DFT results

Ti3RhZn2 (space group P4mm, #99), (110) surface plane, 6.6 Å thick layer by r2SCAN+D3(BJ) → calculated energy gap 0.00 eV